[HSE06 on r2SCAN geometries] InP (F-43m) with As on 3.12% of the P sites (6.1×10²⁰ cm⁻³), periodic array of neutral dopants, at the undoped r2SCAN+rVV10 lattice, no spin-orbit coupling (remark: not checked against measurements): band velocity relative to the undoped band's (corrected for the array's band folding, conduction band, at the level that one electron per dopant would reach) = 1, spectral weight kept by the unfolded band (conduction band, at the level that one electron per dopant would reach) = 100 %, share of the band on As (conduction band, at the level that one electron per dopant would reach) = 1.2 %, share of the band on the replaced atom before doping (conduction band, at the level that one electron per dopant would reach) = 1.3 %